DFT results

MgAgBi in P63mc / DFT (r2SCAN) / volume: 25 Å³ per atom
LiScS$_{2}$ in P$\bar{3}$m1, No. 164 / DFT (PBEsol) / volume: 17 Å³ per atom
Ga7AlSb8 in R3m / DFT (r2SCAN) / volume: 29 Å³ per atom
SrRhZn in Imma, No. 74 / PET-OMat-S (machine-learned potential) / lowest optical phonon at the zone centre (negative if imaginary): 63.58 cm⁻¹
NaBeAs in P4/nmm, No. 129 / DFT (r2SCAN) (remark: doubtful) / mean electron effective mass: 0.37 electron masses
ordered Mg$_{0.8}$Hg$_{0.2}$O in I4/m, No. 87 / DFT (LDA) (remark: without LO-TO splitting) / highest zone-center phonon frequency: 602 cm⁻¹
LiNaGa$_{2}$S$_{4}$ in I$\bar{4}$, No. 82 / evGW@r²SCAN / theoretical band gap: 5.2 eV
Ti$_{7}$Mo in P4/mmm, No. 123 / MS-B86bl / volume: 17 Å³ per atom